Relaxed structures from a DFT study of these cases:
- an N vacancy with added H near the interface of Si3N4 on Si(001)
- an N vacancy near the interface of Si3N4 on Si(001)

They can include metastable forms and reference structures, such as a clean host or a free molecule. Learned potentials proposed many of the starting structures, and made any amorphous part.

A periodic cell (H19N71Si163, charge +1, net moment 1 μB), relaxed in r2SCAN:
253
Lattice="11.5491 0 0 0 11.5491 0 0.5542 0.4135 28.1478" pbc="T T T"
N 6.847 3.524 0.017
Si 6.556 8.946 0.028
N 11.391 5.003 0.074
N 6.557 10.636 0.113
H 0.083 5.975 0.228
N 4.025 3.932 0.456
N 4.155 0.214 0.558
Si 9.713 0.445 0.789
Si 9.917 4.537 0.969
Si 9.714 8.459 0.957
Si 2.468 3.45 1.131
Si 5.63 3.796 1.204
Si 2.547 11.519 1.222
Si 2.814 7.725 1.333
Si 5.645 11.412 1.399
Si 5.212 7.833 1.544
Si 9.964 2.355 2.225
Si 2.125 5.663 2.352
Si 9.769 6.377 2.374
Si 5.884 5.805 2.508
Si 9.633 10.189 2.488
Si 5.99 1.917 2.575
Si 2.165 9.638 2.582
Si 2.268 1.803 2.704
Si 5.721 9.677 2.928
Si 8.033 2.159 3.732
Si 0.184 6.051 3.704
Si 0.205 2.144 3.792
Si 7.875 6.047 3.775
Si 0.1 9.884 3.772
Si 3.971 5.77 3.896
Si 7.825 9.852 3.96
Si 4.148 1.93 4.057
Si 3.846 9.741 4.224
Si 0.189 4.108 5.122
Si 7.936 4.078 5.129
Si 0.171 0.224 5.207
Si 7.901 0.271 5.241
Si 0.173 7.925 5.152
Si 4.056 3.926 5.316
Si 3.966 7.702 5.331
Si 7.86 7.886 5.252
Si 4.016 0.123 5.507
Si 9.838 4.059 6.531
Si 9.819 0.184 6.616
Si 2.073 4.033 6.576
Si 6.032 4.033 6.579
Si 5.946 7.847 6.622
Si 2.03 7.855 6.621
Si 9.818 7.865 6.566
Si 2.022 0.206 6.7
Si 6.024 0.189 6.704
Si 9.828 2.153 7.938
Si 5.994 2.149 8.005
Si 2.053 2.156 8.003
Si 2.072 5.937 7.971
Si 5.986 5.933 7.982
Si 9.83 5.952 7.951
Si 2.083 9.774 7.99
Si 5.994 9.765 8.008
Si 9.825 9.774 7.969
Si 4.023 2.162 9.314
Si 7.931 2.156 9.343
Si 4.024 5.965 9.303
Si 7.913 5.954 9.336
Si 4.031 9.78 9.328
Si 11.704 2.158 9.371
Si 11.729 5.942 9.354
Si 7.917 9.75 9.373
Si 0.184 9.752 9.373
Si 4.03 0.193 10.617
Si 7.934 0.196 10.644
Si 11.742 0.184 10.65
Si 4.018 4.078 10.699
Si 7.916 4.07 10.744
Si 4.032 7.851 10.72
Si 11.744 4.071 10.764
Si 7.91 7.823 10.768
Si 11.754 7.826 10.767
Si 5.972 0.214 11.931
Si 2.12 0.218 11.993
Si 9.847 11.705 12.024
Si 2.137 4.095 12.125
Si 5.942 4.094 12.054
Si 9.837 4.087 12.132
Si 5.944 7.83 12.11
Si 9.837 7.791 12.149
Si 2.14 7.834 12.152
Si 5.924 2.121 13.301
Si 9.894 2.096 13.346
Si 6.002 9.863 13.292
Si 2.167 2.123 13.388
Si 9.833 9.774 13.387
Si 2.09 9.861 13.355
Si 2.166 5.937 13.644
Si 5.92 5.921 13.57
Si 9.859 5.925 13.646
Si 7.888 2.029 14.525
Si 4.069 9.998 14.593
Si 11.815 2.106 14.74
Si 7.885 9.738 14.697
Si 4.074 2.173 14.78
Si 11.739 9.795 14.759
Si 7.845 5.866 14.937
Si 4.073 5.93 15.13
Si 11.816 5.928 15.08
Si 7.895 11.731 15.918
Si 4.136 8.213 16.018
Si 4.058 0.265 16.121
Si 7.91 3.753 16.059
Si 11.691 11.743 16.073
Si 7.805 7.877 16.18
Si 11.857 3.855 16.344
Si 11.859 7.999 16.303
Si 4.087 3.785 16.534
H 9.613 9.822 17.11
Si 9.711 0.688 17.305
Si 9.803 3.156 17.297
Si 9.77 8.341 17.342
Si 6.071 11.709 17.383
Si 2.068 11.767 17.438
Si 5.932 8.548 17.488
Si 2.368 8.652 17.455
Si 6.209 3.221 17.621
Si 2.106 3.31 17.961
N 6.133 10.154 18.183
N 2.188 10.238 18.306
N 6.303 1.56 18.444
N 1.764 1.619 18.525
N 2.703 7.392 18.602
H 11.791 5.282 18.752
N 5.641 7.431 18.784
N 9.617 3.963 18.883
N 6.614 4.341 18.93
H 6.384 6.749 18.914
H 6.876 10.117 18.893
N 4.083 5.133 19.412
Si 4.155 6.846 19.401
N 11.189 9.978 19.448
Si 9.966 11.191 19.434
Si 1.092 7.393 19.457
Si 10.003 8.669 19.635
Si 8.12 4.068 19.698
Si 11.063 4.429 19.703
Si 1.288 10.175 19.824
Si 0.823 1.451 20.02
Si 2.547 4.646 20.102
N 8.836 10.09 20.144
N 10.713 0.985 20.181
Si 6.389 1.682 20.205
H 10.073 1.77 20.243
Si 5.373 4.303 20.182
N 0.524 3.152 20.465
N 1.613 8.726 20.578
N 7.762 2.631 20.651
N 5.064 2.701 20.668
N 1.674 6.202 20.675
N 1.589 11.585 20.828
H 6.173 8.736 20.936
H 4 10.252 20.86
N 9.281 7.774 20.994
N 8.337 5.059 21.099
H 0.858 5.879 21.231
N 4.096 7.13 21.167
N 10.874 5.145 21.311
N 5.975 0.563 21.489
Si 2.562 7.723 21.488
H 6.481 5.788 21.637
Si 8.369 9.236 21.57
N 5.756 5.082 21.68
Si 9.498 6.191 21.71
N 6.635 9.239 21.694
N 3.076 4.354 21.77
N 3.986 10.386 21.873
Si 11.247 3.525 21.973
Si 8.276 3.595 22
Si 4.885 1.798 22.143
Si 4.245 5.676 22.192
Si 2.658 11.472 22.229
N 9.793 2.8 22.331
Si 5.701 10.569 22.271
N 3.179 1.571 22.367
H 11.587 8.752 22.488
Si 2.513 3.097 22.814
H 11.037 11.532 22.786
N 11.293 7.955 23.044
N 0.815 3.012 23.127
N 2.395 8.028 23.091
N 8.957 9.538 23.23
N 9.247 6.432 23.438
N 8.005 3.793 23.71
N 8.229 0.937 23.831
N 5.445 2.038 23.8
Si 9.801 8.089 23.829
N 2.099 10.814 23.792
N 10.895 11.509 23.795
Si 9.125 2.4 23.861
N 4.194 5.931 23.899
Si 1.086 7.416 23.933
N 6.053 10.82 23.983
N 1.333 5.766 24.054
H 4.449 7.911 24.203
Si 9.228 11.07 24.162
Si 2.669 9.218 24.282
Si 6.593 0.88 24.423
N 3.059 3.52 24.36
H 0.577 5.257 24.506
Si 8.378 5.314 24.486
Si 2.805 5.196 24.732
N 4.306 8.81 24.654
Si 11.993 2.73 24.782
Si 0.802 11.52 24.757
N 7.022 6.276 24.888
N 10.291 2.499 25.032
Si 5.47 5.633 25.006
Si 4.457 2.788 25.051
N 1.408 8.416 25.316
Si 5.555 9.762 25.262
N 1.298 1.475 25.494
N 10.1 8.391 25.552
N 5.215 4.133 25.781
N 8.811 10.832 25.845
N 11.954 4.066 25.86
N 9.117 4.868 26.008
N 11.895 10.703 26.137
N 6.579 1 26.171
Si 10.314 3.703 26.22
N 3.922 1.716 26.293
N 6.982 8.829 26.272
Si 11.666 9.025 26.252
Si 8.819 9.219 26.345
Si 6.755 7.063 26.437
N 2.794 5.336 26.47
N 4.749 10.565 26.504
N 5.172 6.517 26.561
Si 2.302 1.704 26.913
Si 5.038 0.621 26.979
H 4.031 10.026 26.97
Si 8.004 11.932 27.015
Si 1.406 4.556 27.135
Si 4.424 5.06 27.059
H 10.282 3.245 27.609
Si 8.578 5.07 27.671
N 7.784 6.57 27.679
Si 11.999 11.062 27.814
N 9.037 1.32 27.894
N 2.053 3.168 27.918
N 11.604 9.236 28.021
N 2.034 11.878 27.983
H 7.734 2.968 28.107
H 8.374 7.302 28.064
H 2.982 8.32 28.052
N 8.839 8.995 28.057

A periodic cell (H19N71Si163, charge +1, net moment 1 μB), relaxed in r2SCAN:
253
Lattice="11.5491 0 0 0 11.5491 0 0.5542 0.4135 28.1478" pbc="T T T"
N 6.833 3.519 0.011
Si 6.538 8.943 0.042
N 11.37 5.003 0.072
N 6.528 10.632 0.105
H 0.078 5.968 0.245
N 4.015 3.932 0.461
N 4.14 0.209 0.553
Si 9.699 0.445 0.794
Si 9.902 4.536 0.978
Si 9.704 8.453 0.961
Si 2.46 3.448 1.142
Si 5.624 3.793 1.208
Si 2.533 11.51 1.225
Si 2.808 7.716 1.337
Si 5.628 11.411 1.403
Si 5.203 7.824 1.553
Si 9.962 2.352 2.22
Si 2.121 5.654 2.354
Si 9.763 6.373 2.373
Si 5.883 5.798 2.512
Si 9.632 10.19 2.481
Si 5.984 1.912 2.573
Si 2.164 9.633 2.581
Si 2.264 1.792 2.704
Si 5.719 9.677 2.927
Si 8.032 2.152 3.729
Si 0.182 6.048 3.706
Si 0.201 2.139 3.793
Si 7.873 6.04 3.78
Si 0.102 9.877 3.772
Si 3.97 5.762 3.9
Si 7.829 9.842 3.957
Si 4.146 1.923 4.06
Si 3.848 9.73 4.226
Si 0.196 4.1 5.118
Si 7.941 4.068 5.129
Si 0.179 7.919 5.148
Si 0.177 0.216 5.202
Si 7.906 0.262 5.237
Si 4.063 3.918 5.316
Si 3.967 7.697 5.331
Si 7.864 7.88 5.251
Si 4.022 0.115 5.506
Si 9.847 4.05 6.528
Si 9.827 0.174 6.613
Si 2.079 4.024 6.577
Si 6.039 4.022 6.583
Si 2.037 7.841 6.623
Si 5.951 7.836 6.623
Si 9.827 7.854 6.562
Si 2.029 0.196 6.701
Si 6.032 0.18 6.705
Si 9.846 2.145 7.934
Si 9.843 5.943 7.947
Si 2.066 2.146 8.004
Si 6.01 2.139 8.011
Si 2.081 5.927 7.972
Si 5.999 5.927 7.984
Si 2.092 9.761 7.989
Si 6.006 9.754 8.007
Si 9.838 9.762 7.963
Si 4.034 2.148 9.321
Si 7.956 2.145 9.345
Si 7.93 5.945 9.335
Si 4.036 5.954 9.305
Si 4.043 9.77 9.327
Si 11.72 2.144 9.376
Si 0.194 5.928 9.355
Si 0.197 9.739 9.372
Si 7.935 9.739 9.37
Si 4.049 0.178 10.626
Si 7.971 0.183 10.642
Si 0.21 0.165 10.655
Si 4.034 4.07 10.704
Si 7.94 4.065 10.744
Si 4.05 7.843 10.723
Si 11.757 4.061 10.766
Si 0.219 7.811 10.769
Si 7.936 7.814 10.768
Si 6.009 0.206 11.917
Si 2.136 0.192 12.002
Si 5.964 4.083 12.049
Si 9.878 11.682 12.041
Si 2.149 4.083 12.128
Si 9.857 4.078 12.139
Si 5.971 7.827 12.104
Si 2.155 7.826 12.153
Si 9.86 7.781 12.158
Si 5.96 2.108 13.29
Si 9.909 2.085 13.346
Si 6.055 9.863 13.283
Si 2.172 2.104 13.384
Si 9.877 9.749 13.421
Si 2.12 9.838 13.384
Si 2.178 5.932 13.645
Si 5.953 5.915 13.559
Si 9.881 5.918 13.66
Si 7.913 2.017 14.53
Si 4.13 9.995 14.573
Si 4.098 2.115 14.74
Si 11.821 2.09 14.736
Si 7.923 9.729 14.713
Si 11.781 9.773 14.816
Si 7.865 5.854 14.944
Si 4.102 5.922 15.1
Si 11.84 5.916 15.101
Si 7.907 11.725 15.933
Si 4.218 8.207 15.99
Si 4.074 0.245 16.13
Si 7.93 3.742 16.064
Si 11.701 11.744 16.098
Si 7.83 7.86 16.196
Si 11.869 3.837 16.338
Si 0.36 7.952 16.403
Si 4.108 3.736 16.456
H 9.677 9.795 17.173
Si 9.714 0.705 17.319
Si 9.819 3.163 17.314
Si 9.784 8.307 17.388
Si 2.48 8.739 17.417
Si 6.086 11.703 17.384
Si 2.076 11.791 17.438
Si 5.983 8.541 17.525
Si 6.232 3.19 17.619
Si 2.112 3.312 17.928
N 6.146 10.156 18.2
N 2.174 10.257 18.309
H 4.138 4.877 18.418
N 6.312 1.548 18.459
N 1.798 1.636 18.539
N 2.938 7.46 18.51
H 11.718 5.33 18.672
N 9.633 3.966 18.9
N 6.609 4.325 18.934
N 5.743 7.476 18.89
H 6.875 10.144 18.923
H 6.551 6.923 19.156
Si 1.352 7.295 19.244
N 4.117 5.149 19.404
Si 4.246 6.926 19.48
N 11.122 9.994 19.488
Si 9.955 11.272 19.469
Si 8.128 4.072 19.695
Si 11.068 4.514 19.714
Si 9.824 8.805 19.667
Si 1.24 10.143 19.806
Si 0.861 1.481 20.027
Si 2.41 4.614 20.136
N 10.741 1.06 20.191
Si 6.396 1.673 20.22
H 10.114 1.856 20.228
Si 5.428 4.275 20.234
N 8.773 10.19 20.196
N 1.535 8.617 20.432
N 0.604 3.237 20.462
N 1.669 6.151 20.474
N 7.76 2.643 20.66
N 5.066 2.695 20.681
N 1.569 11.553 20.815
H 6.168 8.779 20.909
H 3.973 10.223 20.863
N 9.223 7.824 20.994
N 8.306 5.088 21.088
N 4.02 7.107 21.196
N 10.838 5.184 21.303
Si 2.385 7.56 21.425
N 5.967 0.56 21.497
Si 8.322 9.277 21.627
N 5.725 5.124 21.682
H 6.482 5.795 21.675
Si 9.479 6.223 21.71
N 6.598 9.239 21.711
N 3.074 4.367 21.755
N 3.965 10.396 21.87
Si 8.289 3.619 21.997
Si 11.257 3.603 21.976
Si 4.871 1.788 22.155
Si 4.21 5.684 22.223
Si 2.636 11.471 22.219
N 3.157 1.576 22.345
N 9.809 2.841 22.323
Si 5.668 10.573 22.285
H 11.527 8.772 22.513
Si 2.505 3.106 22.814
H 11.013 11.543 22.787
N 2.305 8.022 23.01
N 11.23 7.953 23.032
N 0.81 3.033 23.122
N 8.922 9.555 23.256
N 9.204 6.447 23.434
N 7.994 3.798 23.698
N 8.217 0.948 23.826
N 5.426 2.037 23.803
Si 9.123 2.407 23.848
Si 9.759 8.094 23.85
N 2.072 10.811 23.768
N 10.878 11.512 23.796
N 4.164 5.941 23.916
Si 1.032 7.406 23.911
N 6.03 10.824 23.986
N 1.305 5.763 24.064
H 4.425 7.902 24.17
Si 2.632 9.201 24.216
Si 9.214 11.087 24.184
Si 6.581 0.882 24.43
N 3.053 3.528 24.355
H 0.558 5.255 24.536
Si 8.356 5.314 24.491
N 4.272 8.811 24.597
Si 2.777 5.199 24.749
Si 11.985 2.733 24.778
Si 0.79 11.52 24.754
N 6.998 6.273 24.89
N 10.283 2.502 25.021
Si 5.446 5.638 25.022
Si 4.442 2.79 25.061
N 1.378 8.418 25.274
Si 5.516 9.753 25.252
N 1.292 1.475 25.483
N 10.075 8.396 25.557
N 5.197 4.136 25.787
N 11.944 4.061 25.863
N 8.793 10.839 25.854
N 9.105 4.865 26.002
N 11.886 10.701 26.13
N 6.56 1 26.171
Si 10.301 3.699 26.219
Si 11.653 9.025 26.245
N 3.906 1.713 26.292
N 6.959 8.828 26.265
Si 6.738 7.066 26.443
Si 8.795 9.224 26.355
N 2.776 5.336 26.481
N 4.711 10.559 26.489
N 5.152 6.523 26.566
Si 2.288 1.7 26.918
Si 5.019 0.612 26.98
H 3.997 10.026 26.966
Si 7.983 11.936 27.028
Si 1.389 4.55 27.148
Si 4.407 5.062 27.073
H 10.266 3.229 27.6
Si 8.567 5.065 27.674
N 7.775 6.567 27.672
Si 11.982 11.062 27.813
N 9.018 1.322 27.899
N 2.042 3.163 27.921
N 11.588 9.232 28.01
N 2.021 11.871 27.978
H 7.729 2.965 28.114
H 8.357 7.298 28.07
H 2.98 8.313 28.054
N 8.82 8.995 28.062

A periodic cell (H19N71Si163, charge +1, net moment 1 μB), relaxed in r2SCAN:
253
Lattice="11.5491 0 0 0 11.5491 0 0.5542 0.4135 28.1478" pbc="T T T"
N 6.834 3.521 0.015
Si 6.537 8.945 0.039
N 11.374 5.005 0.071
N 6.527 10.634 0.104
H 0.079 5.972 0.241
N 4.015 3.933 0.458
N 4.139 0.213 0.553
Si 9.697 0.447 0.792
Si 9.906 4.538 0.978
Si 9.703 8.454 0.962
Si 2.459 3.451 1.139
Si 5.621 3.795 1.207
Si 2.533 11.514 1.226
Si 2.808 7.719 1.337
Si 5.628 11.414 1.401
Si 5.203 7.828 1.553
Si 9.961 2.355 2.219
Si 2.121 5.658 2.353
Si 9.764 6.376 2.374
Si 5.882 5.801 2.511
Si 9.631 10.193 2.48
Si 5.983 1.915 2.573
Si 2.165 9.637 2.581
Si 2.264 1.797 2.704
Si 5.719 9.681 2.926
Si 8.031 2.156 3.729
Si 0.183 6.053 3.706
Si 0.201 2.143 3.792
Si 7.873 6.044 3.78
Si 0.102 9.882 3.771
Si 3.97 5.768 3.9
Si 7.828 9.846 3.957
Si 4.146 1.927 4.06
Si 3.848 9.735 4.226
Si 0.195 4.105 5.116
Si 7.94 4.073 5.128
Si 0.178 7.925 5.148
Si 0.177 0.221 5.202
Si 7.905 0.266 5.237
Si 4.063 3.923 5.316
Si 3.967 7.702 5.332
Si 7.863 7.885 5.251
Si 4.021 0.12 5.506
Si 9.846 4.057 6.527
Si 9.827 0.18 6.613
Si 2.078 4.029 6.575
Si 6.038 4.029 6.584
Si 2.036 7.847 6.623
Si 5.95 7.842 6.623
Si 9.826 7.861 6.563
Si 2.028 0.201 6.7
Si 6.031 0.185 6.706
Si 9.845 2.152 7.932
Si 9.842 5.949 7.947
Si 6.009 2.145 8.01
Si 2.065 2.153 8.002
Si 2.08 5.933 7.971
Si 5.999 5.934 7.986
Si 2.092 9.767 7.989
Si 6.006 9.759 8.009
Si 9.837 9.769 7.965
Si 4.033 2.155 9.319
Si 7.955 2.154 9.342
Si 4.033 5.961 9.305
Si 7.931 5.953 9.336
Si 4.041 9.777 9.329
Si 11.719 2.152 9.373
Si 0.193 5.935 9.354
Si 0.198 9.747 9.373
Si 7.934 9.747 9.373
Si 4.047 0.186 10.625
Si 7.966 0.194 10.643
Si 0.21 0.176 10.653
Si 4.031 4.076 10.702
Si 7.937 4.071 10.743
Si 4.048 7.849 10.724
Si 11.756 4.068 10.765
Si 0.22 7.818 10.769
Si 7.94 7.822 10.772
Si 6.004 0.221 11.921
Si 2.135 0.206 12.002
Si 5.96 4.09 12.048
Si 9.876 11.692 12.036
Si 2.148 4.091 12.128
Si 9.855 4.086 12.135
Si 5.971 7.831 12.101
Si 2.153 7.831 12.157
Si 9.867 7.789 12.165
Si 5.941 2.123 13.301
Si 9.898 2.093 13.342
Si 6.057 9.87 13.272
Si 2.182 2.116 13.389
Si 9.88 9.765 13.422
Si 2.118 9.851 13.379
Si 2.186 5.934 13.65
Si 5.952 5.921 13.558
Si 9.883 5.919 13.662
Si 7.903 2.027 14.527
Si 4.131 10.002 14.557
Si 11.818 2.101 14.722
Si 7.922 9.729 14.704
Si 4.088 2.182 14.775
Si 11.785 9.784 14.823
Si 7.865 5.857 14.94
Si 4.109 5.941 15.108
Si 11.845 5.916 15.103
Si 7.886 11.726 15.917
Si 4.219 8.222 15.981
Si 4.087 0.26 16.098
Si 7.921 3.747 16.065
Si 11.667 11.772 16.101
Si 7.823 7.864 16.188
Si 11.851 3.822 16.344
Si 0.357 7.956 16.391
Si 4.13 3.816 16.513
H 9.67 9.779 17.183
Si 9.679 0.706 17.316
Si 9.801 3.167 17.328
Si 9.78 8.289 17.381
Si 2.474 8.709 17.407
Si 2.081 11.731 17.368
Si 6.079 11.704 17.389
Si 5.976 8.537 17.525
Si 6.227 3.222 17.629
Si 2.144 3.459 17.918
N 6.127 10.154 18.202
N 2.163 10.248 18.293
N 6.304 1.555 18.451
N 2.924 7.451 18.503
N 1.961 1.622 18.614
H 11.737 5.304 18.695
N 9.635 3.963 18.91
N 6.632 4.332 18.937
N 5.748 7.442 18.856
H 6.84 10.136 18.942
H 6.516 6.79 18.989
H 2.848 1.538 19.137
Si 1.362 7.305 19.272
N 4.119 5.126 19.398
Si 4.253 6.838 19.434
Si 9.917 11.218 19.436
N 11.112 9.967 19.48
Si 8.132 4.069 19.711
Si 11.084 4.484 19.73
Si 9.818 8.762 19.665
Si 1.226 10.134 19.796
Si 0.772 1.454 20.121
Si 2.554 4.704 20.109
N 10.679 1.012 20.171
Si 6.388 1.68 20.214
H 10.053 1.81 20.223
Si 5.385 4.297 20.187
N 8.752 10.145 20.173
N 1.56 8.636 20.446
N 0.533 3.163 20.47
N 1.693 6.168 20.493
N 7.756 2.632 20.666
N 5.045 2.69 20.65
N 1.552 11.554 20.819
H 6.14 8.726 20.95
H 3.95 10.167 20.881
N 9.226 7.8 21.001
N 8.32 5.073 21.106
N 4.059 7.126 21.183
N 10.855 5.167 21.312
Si 2.437 7.578 21.427
N 5.956 0.56 21.489
Si 8.311 9.251 21.623
N 5.747 5.076 21.689
H 6.502 5.749 21.669
Si 9.493 6.203 21.721
N 6.587 9.232 21.714
N 3.073 4.37 21.765
N 3.956 10.396 21.875
Si 8.273 3.607 22.011
Si 11.241 3.583 21.985
Si 4.865 1.799 22.141
Si 4.241 5.684 22.204
Si 2.636 11.471 22.235
N 3.147 1.579 22.329
N 9.794 2.82 22.334
Si 5.664 10.574 22.281
H 11.53 8.768 22.503
Si 2.498 3.117 22.808
H 11.012 11.512 22.792
N 2.315 8.027 23.014
N 11.234 7.952 23.029
N 0.804 3.02 23.124
N 8.921 9.547 23.249
N 9.217 6.436 23.444
N 7.991 3.791 23.714
N 8.211 0.942 23.829
N 5.417 2.035 23.794
Si 9.765 8.088 23.849
N 2.069 10.814 23.775
N 10.873 11.503 23.8
Si 9.117 2.401 23.862
N 4.174 5.941 23.906
Si 1.038 7.405 23.902
N 6.025 10.824 23.983
N 1.309 5.763 24.06
H 4.423 7.902 24.175
Si 2.633 9.2 24.224
Si 9.206 11.08 24.181
Si 6.573 0.883 24.426
N 3.046 3.525 24.354
H 0.563 5.258 24.537
Si 8.359 5.309 24.499
N 4.271 8.81 24.607
Si 2.785 5.202 24.737
Si 11.984 2.732 24.782
Si 0.784 11.521 24.761
N 7.004 6.273 24.892
N 10.282 2.495 25.031
Si 5.45 5.637 25.015
Si 4.437 2.791 25.056
N 1.376 8.417 25.272
Si 5.516 9.754 25.254
N 1.288 1.474 25.488
N 10.076 8.396 25.556
N 5.198 4.134 25.782
N 11.943 4.063 25.862
N 8.79 10.836 25.852
N 9.107 4.861 26.01
N 11.885 10.699 26.136
N 6.557 1.001 26.168
Si 10.303 3.696 26.226
Si 11.653 9.023 26.246
N 3.904 1.714 26.29
N 6.958 8.828 26.268
Si 6.739 7.064 26.444
Si 8.795 9.222 26.356
N 2.779 5.336 26.473
N 4.712 10.561 26.49
N 5.154 6.521 26.563
Si 2.287 1.702 26.919
Si 5.017 0.615 26.979
H 3.997 10.027 26.967
Si 7.981 11.936 27.024
Si 1.392 4.554 27.142
Si 4.408 5.061 27.067
H 10.278 3.231 27.61
Si 8.568 5.066 27.679
N 7.775 6.568 27.675
Si 11.983 11.061 27.817
N 9.017 1.322 27.895
N 2.042 3.167 27.92
N 11.589 9.23 28.013
N 2.02 11.874 27.981
H 7.728 2.966 28.116
H 8.356 7.299 28.074
H 2.98 8.316 28.054
N 8.82 8.996 28.063
